DFT results

At the r2SCAN+rVV10 level, a Si atom (bonded to 3 Cl and Si, and to 2 O of the surface) of intact adsorbed Si2Cl6 on bare (001) surface of monoclinic HfO$_2$ (coverage 0.95 × 10¹⁴ cm⁻²) (remark: the surface is metastable, as it has a lower form; at best metastable, as a reacted form is lower) shows a minimum bond distance r$_{min}$(Si–Cl) of 2.16 Å, a longest Si–Cl bond of 2.34 Å, a length of the Si–Si bond of 2.41 Å, a distance from Si to the nearest surface O atom of 1.75 Å, a maximum Si–O bond distance to the substrate of 1.79 Å and a z coordinate relative to the highest non-hydrogen atom of the slab without adsorbate of 1.1 Å.